Calculated properties

Q: What does HSE give for Cl substituting for N (next to 5 Ti and 1 V) in Ti5VC3N3 in Pm (1 in 6)?
A: The DOS within ~0.4 eV of EF is 0.259 states/eV per atom.